{"compound": "AuAl₂", "space_group": "Fm3̄m", "system": "freestanding 1.7 nm (110) film, 8-atomic-layer-thick film", "method": "DFT-r2SCAN", "DOS at E_F [states/(eV atom)]": 0.337}
{"compound": "monoclinic HfO₂", "space_group": "P2₁/c", "system": "silver atom occupying a hafnium lattice site, charge -2, spin 1/2, about C1 symmetry, nucleus: Hf with 7 O at 1.97 to 2.25 Å, 3.82 Å from the atom with the most spin", "method": "PBEsol on HSE06 geometries", "Voronoi atomic spin population ρ [electrons]": 0.009}
{"compound": "WN", "space_group": "Pm3̄m", "system": "bromine at an interstitial site, most stable site, Br takes a site of N and pushes that atom out, Br next to 3 W and 7 N, host N/W displaced off the lattice sites, Br taken from HBr with release of H2", "method": "DFT-r2SCAN", "remark": "not checked against measurements; the lowest interstitial has a host atom off its site, which may take a high barrier to reach; in the undisturbed crystal it would dissolve less, bind to vacancies much more strongly and perhaps move faster; the small cell strains the interstitial, raising its energy", "heat of solution without zero-point correction [eV]": 5.83, "E_sol (with ZPE) [eV]": 5.84}
{"compound": "initially bare cubic TaN(100), then modified (added F: 10.4 per nm²)", "system": "recoil ejection of F from the surface, one trajectory with 6.123 eV imparted along the outward normal to the topmost atom, F, held to the surface by 1 F-Ta bond, 0.77 nm² surface cell at 0 K", "method": "r2SCAN molecular dynamics", "local moment μ_F (within atomic spheres, t = 7.21 fs) [Bohr magnetons]": 0.00, "local moment μ_F (within atomic spheres, t = 16.39 fs) [Bohr magnetons]": 0.01, "local moment μ_F (within atomic spheres, t = 28.96 fs) [Bohr magnetons]": 0.34, "local moment μ_F (within atomic spheres, t = 42.3 fs) [Bohr magnetons]": 0.50, "local moment μ_F (within atomic spheres, t = 59.14 fs) [Bohr magnetons]": 0.57}
{"compound": "Si₃N₄ on (111) silicon", "system": "N atom (bonded to 3 Si at 1.69 to 1.77 Å; 3.5 Å from the defect's centre; 0.7 Å into the amorphous Si3N4 from the interface) at an N vacancy (charge +1; 1.2 Å into the amorphous Si3N4 from the interface) in a stack", "method": "PBEsol ΔSCF on HSE06 geometries", "remark": "atoms' shifts narrowly missed their lab check; one small model of the interface; atoms move off their sites", "N 1s core-level shift (CLS) referenced to the same atom in the defect-free cell [eV]": 0.38, "initial-state N 1s binding energy shift relative to the same atom in the defect-free structure [eV]": 0.23, "final-state component of the N 1s CLS vs. the same atom in the defect-free cell [eV]": 0.15}
{"compound": "single oxygen vacancy near the interface between (100)-oriented orthorhombic Hf₀.₅Zr₀.₅O₂ and the amorphous Al₂O₃ beneath it", "system": "d = 5.9 Å from interface 1 into the orthorhombic Hf₀.₅Zr₀.₅O₂ layer, nearest neighbours 1 Hf, 2 Zr", "method": "HISS", "remark": "one site in one model; the defect moves or rebonds away from this site; the same calculation in HSE06 missed its lab check", "(+2/0) charge transition level above the VBM of orthorhombic Hf₀.₅Zr₀.₅O₂ [eV]": 5.14}
{"compound": "the reaction CH3CCHCCH2* → CH2CCH* + CH3C* on Al/Cu-terminated θ-CuAl2(101)", "method": "optB88-vdW//rev-vdW-DF2", "remark": "the same calculation in rev-vdW-DF2 missed its lab check; the surface itself rearranges; a much lower path may exist", "transition-state energy relative to the adsorbed reactant [eV]": 1.77}
{"compound": "short-circuited Mo(110)/Pca2_1-HfO₂(001)/Mo(110) heterostructure", "system": "8 cation planes thick, bcc Mo strained to fit the film, abrupt single-domain model, polarization counted from cubic fluorite, with 1 O removed for each outermost cation at its top interface, polarized toward the top interface", "method": "r2SCAN+rVV10", "remark": "not checked against measurements", "out-of-plane internal field E_int in the film (positive if parallel to the polarization) [MV/cm]": -6.2}
{"compound": "elementary step RhO₂* + * → RhO* + O* on Rh(100)", "method": "RPBE//rev-vdW-DF2", "remark": "this method puts whole depositions too far uphill", "reaction energy with each species adsorbed separately [eV]": 0.12}
{"compound": "amorphous In-Ga-Zn-O (In:Ga:Zn = 3:1:1)", "system": "O atom (bonded to 3 In and 1 Ga; 2.84 Å from the defect) at an O vacancy holding one H (charge -1; as H on metal; the missing O was bonded to 4 In; nearest metals In at 2.2 Å, In at 2.3 Å, In at 2.5 Å, In at 2.6 Å and Ga at 3.5 Å)", "method": "DFT-r2SCAN", "remark": "such values missed their lab check; a learned potential made the glass; it may ionize in a larger cell; metals trap two of the electrons, and in HSE06 such forms are almost never as stable as charge +1", "¹⁷O QCC (C_Q) [MHz]": -2.83, "electric field gradient asymmetry parameter": 0.15}
{"compound": "wurtzite Ga₀.₆₇Sc₀.₃₃N(0001) capacitor with Ti-terminated TiB₂(0001) electrodes under short-circuit boundary conditions", "system": "8 cation planes thick, ordered alloy with zigzag chains of the rarer cation, AlB2-type TiB2 strained to fit the film, single domain, planes counted from the interface that the polarization points away from", "method": "r2SCAN+rVV10", "remark": "not checked against measurements; the electrode is strained by up to 5.3%; an interface reacted", "out-of-plane polar cation–anion displacement in cation layer 7 [angstrom]": 0.63, "out-of-plane polar cation–anion displacement in cation layer 8 [angstrom]": -1.25}
{"compound": "dissociation of adsorbed CH₃CH(CH)O into adsorbed CH₃CHCH and O on Si/Ti-terminated C54 TiSi₂(131) (a < b < c setting)", "method": "RPBE//rev-vdW-DF2", "remark": "not checked against measurements", "reaction energy with each species adsorbed separately [eV]": -1.13}